Computed values

| formula | case | method | remark | ionization energy averaged over both surfaces [eV] | χ (mean of both faces) [eV] | theoretical bandgap energy (counting any surface states) [eV] |
|---|---|---|---|---|---|---|
| unsupported 6-cation-layer (010) slab cleaved from ferroelectric o-ZrO₂ (Pca21) | polar axis c, 2×1 cell, bare | one-shot HSE06 on r²SCAN+rVV10 orbitals and geometries | not checked against measurements; the k-mesh can miss a band edge | 8.76 | 3.50 | 5.3 |
| a free-standing (110) film of 5 cation layers cut from polar orthorhombic (Pmn21) HfO2 | indexed on a 3.4 × 5.1 × 3.8 Å cell, in-plane lattice relaxed, with areas as cut, bare | r²SCAN+rVV10 | not checked against measurements; the film left that phase as it relaxed, and what it became depends on the search; the k-mesh can miss a band edge | 7.50 | 2.61 | 4.9 |
| vacuum-separated Hf₀.₅Zr₀.₅O₂ (112) slab containing 8 cation planes and constructed from the tetragonal structure (space group P42/nmc) | indexed on a 3.6 × 3.6 × 5.2 Å cell, Hf and Zr in alternate planes, at +1.5% biaxial strain, bare | one-shot HSE06 on r²SCAN+rVV10 orbitals and geometries | not checked against measurements; it may have no barrier to the lower form; only metastable; the k-mesh can miss a band edge | 7.01 | 1.96 | 5.1 |